{"compound": "isolated H2O molecule on free-standing 1L h-BN with an 16-atom pyrene-type pore whose 10 rim atoms are each bonded to one H", "system": "the relaxed defect's two sides differ, and one is called the upper, in its physisorption well on the upper side", "method": "r2SCAN+rVV10", "height of its centre of mass above the sheet's mid-plane [Å]": 0.10, "in-plane radial distance r of the center of mass from the defect center [angstrom]": 1.13, "acute angle between the line from the molecule's O to the mean of its H and the sheet's normal [degrees]": 67, "Bader charge q of the molecule [e]": 0.01, "shortest O(molecule)–H(sheet) distance [angstrom]": 2.45, "longest O-H bond length in the molecule [angstrom]": 0.966}